Simulation summary

When the (110) surface of fluorite CoSi2 with one Cl adatom per cell (120 Å² surface cell) is calculated with r²SCAN (remark: the bare face reconstructs in this cell), the mean Co-Cl bond length between added atoms and the substrate is 2.37 Å and the mean Si-Cl bond length between added atoms and the substrate is 2.20 Å.